We ran r2SCAN on sarrabusite (Pb5CuSe4O12Cl4) and found that its copper electric field gradient (Vzz) is -17.2 ×10²¹ V/m², its asymmetry parameter of the electric field gradient at Cu is 0.13, its absolute value of the nuclear quadrupole coupling constant of copper is 91.5 MHz and its highest NQR transition frequency for Cu is 45.9 MHz.